DFT results

When Fe3Ga (Fm-3m) is measured, the ordered moment is 2.18 μB (for Fe, 298 K, site D). Calculations on L12 Fe3Ga with r2SCAN yield a largest atomic moment of 2.60 μB, a magnetisation of 1.75 T, a size of the spin polarisation at Fermi level of 48 % and a lead of parallel spins over the best other order of 154 meV per magnetic atom.
With PBEsol, harmonic, we obtain for TlReO4 (thallium(I) perrhenate) (I41/amd) a lowest optical phonon at Γ (negative if imaginary) by PBEsol of 13 cm⁻¹, a highest phonon at Γ without the LO shift by PBEsol of 975 cm⁻¹, a lowest phonon among the waves that double the cell (negative if imaginary) by PBEsol of 11 cm⁻¹, a most imaginary phonon (negative, or 0 if there is none) by PBEsol of 0 cm⁻¹, a top of the phonon spectrum by PBEsol of 976 cm⁻¹ and a mean phonon frequency by PBEsol of 318 cm⁻¹.
With r2SCAN, we obtain for CdCo3S4 (P-43m) a gain of the lowest order found, collinear or not, over the try's own of 6.6 meV per magnetic atom, a gain of a non-collinear order with the crystal held of 5.2 meV per magnetic atom, an angle between the nearest spins that lie on no one line of 135 °, a gain of a non-collinear order over the lowest collinear one of 4.9 meV per magnetic atom, a gain of a non-coplanar order over the lowest flat or collinear one of 0.0 meV per magnetic atom and a lead of the lowest order, collinear or not, over parallel spins of 140 meV per magnetic atom.
With r2SCAN+U+rVV10, we obtain for RhO(OH) (Cmc21) (no spin) a volume of 9.3 Å³/atom.
Calculations on NaMnCl4 (P21/c) with r2SCAN+U yield a largest atomic moment of 3.78 μB, a magnetisation of 0.32 T and a lead of parallel spins over the best other order of 2.5 meV per magnetic atom.
Calculations on Na2BeB2O5 (C2/c) with r2SCAN yield a shear modulus of 34 GPa and a Young's modulus of 86 GPa.
Calculations on LiTlHgTe2 (I-4m2) with r2SCAN yield a volume of 30.4 Å³/atom.
Calculations on ordered Ba0.5Sr0.5RuO3 (I4/mmm) with r2SCAN yield a volume of 12.6 Å³/atom.
Calculations on Ti3Fe4Ge4 (Immm) (double counting: fixed, kelvin: 600) with PBEsol+DMFT at 600 K with a fixed double counting yield a magnetic ions' share of the states at the poorer edge of the gap by DMFT, taken as 0 if there is no gap or a wide band sets it of 0.0 %.
Calculations on CeB2C2 (Pbam) with PBE yield a net moment of 0.00 μB/atom.
With PBE, we obtain for CdTe (cadmium(II) telluride) (Cmcm) a net moment of 0.00 μB/atom.
Calculations on AgYSe2 (P-3m1) with r2SCAN+rVV10 yield a calculated band gap of 1.38 eV.
With r2SCAN, we obtain for Ti5Ni3 (P63/mcm) a density of 6.00 g/cm³, a cohesive energy of 4.95 eV/atom and a states at Fermi level of 1.054 per eV per atom.
Calculations on ordered Zr0.5Ti0.5Be2 (F-43m) (nonmagnetic calculation) with r2SCAN yield a volume of 12.0 Å³/atom.
With r2SCAN, we obtain for ordered MgGe0.5Si0.5P2 (Pc) a net moment of 0.00 μB/atom.
With PBEsol against the same mixture, we obtain for WFe4Al3 (Im-3m) (compare: mixture) an energy in PBEsol above the mixture of its competing phases of -117 meV per atom.